First-principles data

PBEsol predicts that K2GeI4 [I4/mmm] has a theoretical density of 3.757 g/cm^3, a ⟨dNN⟩ of 3.060 Å, an a of 5.738 Å, a lattice constant c of 17.68 Å and a mean distance d_avg of the 9 nearest atoms from the K site of 3.873 Å.
rVV10 gives VNbS2Se2 [P-3m1] a theoretical density of 4.981 g/cm^3, a ⟨dNN⟩ of 2.513 Å, an a of 3.410 Å, a lattice constant c of 12.11 Å and a mean distance d_avg of the 6 nearest atoms from the Nb site of 2.506 Å.
r2SCAN predicts that Sn2Pd3Co5Sr4Ge6 [Fmm2] has a theoretical density of 7.045 g/cm^3, a ⟨dNN⟩ of 2.647 Å, an a of 8.719 Å, a unit cell dimension b of 8.731 Å, a lattice constant c of 20.28 Å and a mean first-shell distance at the Co site of 2.522 Å.
PBEsol predicts that ordered Cd2Mn3Te0.5S1.5Se3 [Pm] has a theoretical density of 4.816 g/cm^3, a ⟨dNN⟩ of 2.485 Å, an a of 7.239 Å, a unit cell dimension b of 4.166 Å, a lattice constant c of 17.06 Å and a conventional unit-cell parameter β of 98.10 °.